Computed values

[LAK with a full core hole on r2SCAN geometries] amorphous In-Ga-Zn oxide (In:Ga:Zn = 3:1:2), O atom (neighbours Ga at 1.93 Å (which has 4 O), In at 2.23 Å (5 O), In at 2.24 Å (6 O), In at 2.31 Å (5 O)), defect-free, quenched sample 5, 1 eV broadening, energy scale calibrated to ZnO's measured peak (remark: not checked against measurements; a learned potential made the glass): σ_peak (O K-edge absorption, 1st of 2 peaks) = 1.09 Mb, O K-edge XANES peak height (absolute cross section, 2nd of 2 peaks) = 0.75 Mb
[r2SCAN+rVV10] polar Pca2₁ phase of Hf0.75Zr0.25O2 with 3.12 cat.% Ba and compensating vacancies on 1.56% of O sites, zero external stress, one special quasi-random Hf23Zr8BaO63 cell, domain-wall-free switching with interchange of the spacer and polar layers (remark: not checked against measurements; another path to the same state is lower): energy barrier for polarization reversal = 96.8 meV per formula unit
[HSE06] Ge4SeS3 (P-1), Sb on S's site, an ordered alloy, on the 2i site with 3 Ge neighbours at a mean 2.44 Å (remark: may be too deep; a charge may not be stable; not checked against measurements): donor level (+/0) above Ev = 0.23 eV, donor level (+/0) below Ec = 1.41 eV, acceptor level (0/-) above Ev = 0.43 eV, acceptor level (0/-) below Ec = 1.20 eV
[DD-r2SCAN] β-Ga2O3 (C2/m), V_Ga-H_i associate, Ga site with 4 O ligands, mean bond length 1.84 Å, net spin moment 1 μB when the charge is -1 and 0 μB when it is -2, metastable geometry at charge -1 (remark: such values missed their lab check): vertical emission energy for radiative electron capture at charge state -1 = 1.74 eV, vertical optical transition energy for electron ionization at q = -2 = 4.56 eV
[optB88-vdW//rev-vdW-DF2] HI* → H* + I* on PF3-precovered Mo(110) (3.6 PF3/nm²), lateral cell area: 1.12 nm² (remark: not checked against measurements): ΔrE for separately adsorbed species = -2.36 eV
[binary-encounter-Bethe (BEB) theory on G0W0 levels//ωB97X-D3(BJ)] gaseous HfHF, name: fluorohydridohafnium (remark: not checked against measurements; spin-contaminated): total ionization cross section at an incident electron energy of 8 eV = 0.254 Å², total ionization cross section at an incident electron energy of 10 eV = 0.990 Å², total ionization cross section at an incident electron energy of 12 eV = 1.69 Å², total ionization cross section at an incident electron energy of 15 eV = 2.77 Å², total ionization cross section at an incident electron energy of 20 eV = 4.34 Å², total ionization cross section at an incident electron energy of 30 eV = 6.04 Å²
[ωB97X-D3(BJ)] gaseous Ta(C2H5)2F3: magnitude of the dipole moment = 2.24 D
[rev-vdW-DF2] dissociation of adsorbed SiI2 into adsorbed SiI and I on the Co/Si-terminated CoSi2(110) surface (remark: this method missed its lab check; an adsorbate has partly split): activation barrier relative to the adsorbed reactant = 0.27 eV